Computed values

At the DFT-PBEsol level, H2CaCdO2Cl2 (space group P3m1) (3 + 3 superlattice) (remark: doubtful: it includes the strain energy of another functional's geometry) shows an E_f of -1.67 eV atom⁻¹.

At the DFT-PBEsol level, Pd2SnPtTe4 (space group P-1) (2 + 2 superlattice) shows an E_f of -0.26 eV atom⁻¹.

At the DFT-PBE level, NaLiTaNbO6 (space group R3) (1 + 1 superlattice) (remark: doubtful: it includes the strain energy of another functional's geometry) shows an E_f of -2.57 eV atom⁻¹.

At the DFT-PBE level, Pd2Fe2CoPtNi2 (space group Pmmm) (2 + 2 superlattice) shows an E_f of -0.08 eV atom⁻¹.